DFT results

* encounter complex for gas-phase conversion of ReF$_6$ and Zn(C$_2$H$_5$)$_2$ into Re(C$_2$H$_5$)F$_5$ and Zn(C$_2$H$_5$)F by ligand exchange, doublet: ωB97X-D3(BJ) r_Re–F (bond cleaved in the reaction) 1.85 Å, rhenium-fluorine bond order from Mayer analysis for the bond that the reaction breaks 1.00, r_Zn–C (bond cleaved in the reaction) 1.96 Å, zinc-carbon bond order from Mayer analysis for the bond that the reaction breaks 0.97, rhenium–carbon distance for the bond that the reaction forms 4.27 Å, Re–C Mayer BO (bond made in the reaction) 0.00